Simulation summary

r2SCAN+rVV10 gives BF3 adsorbed on hydroxylated α-quartz SiO2(0001) with 9.7 geminal OH groups per nm² (associative (non-dissociative) adsorption at 0.70 nm⁻²) (remark: this method missed its lab check) an adsorption energy (negative if bound) of -0.66 eV.